Computed values

Compound  Space group  Case  Theory  Ballistic conductance per unit area across the (111) plane [×10¹⁵ S/m²]
Ca4Ge3Ni4  Cmcm  r2SCAN-optimized geometry with lattice parameters a < b < c  HSE06  0.483